Cu₃La₄Ge (Pmm2), +1.6% biaxial strain parallel to (001) by PET-MAD-S 1.6 (machine-learned potential) → lowest zone-centre optic mode frequency (negative when imaginary) 42.40 1/cm